First-principles data

crystal; space group; system; functional; calculated direct gap Eg,dir [eV]
Bi1 Sb1 Se1 Te2; #160; 2D sheet, layer number N = 1; LDA (VWN); 0.983
SrAgAs; P63/mmc; -; r2SCAN; 0.316